Computed values

Compound, System, Theory, Remark, "q (E_VBM ≤ EF ≤ E_CBM, GaN) [e]"
O vacancy with added NH near the interface of SiO2 on the polar faces of GaN, "0.7 Å into the amorphous SiO2 from interface 1, the Ga face, (0001), of GaN against SiO2", TASK, one site in one model; shallow levels aren't counted, 0.00